Computed values

[B3LYP-D4/C-PCM] 2nd TS for Ta-O cleavage with HF₂⁻(aq) as the etching species and the TaO(OH)₂-OTaO(OH)₂ cluster standing in for Ta₂O₅, 2 further explicit waters, etchant at 1 mol/L, a path on which the metal first binds the new group; at this point: Ta-F forms: interatomic distance r(Ta-O) for the bond to the departing group = 1.993 Å, absolute value of the imaginary frequency = 61 cm^-1, length of the forming Ta–F bond = 3.174 Å, ∠(incoming group···central atom–leaving group) = 78 °
[B3LYP-D4/C-PCM] the first transition state in the aqueous cleavage of the Ta-O bond of TaO(OH)2-OTaO(OH)2 (a cluster model of Ta2O5) by HF, 2 further explicit waters, etchant at 1 mol/L, a path on which the metal first binds the new group; at this point: Ta-F forms and H transfer: interatomic distance r(Ta-O) for the bond to the departing group = 1.917 Å, absolute value of the imaginary frequency = 136 cm^-1, length of the forming Ta–F bond = 2.791 Å, ∠(incoming group···central atom–leaving group) = 73 °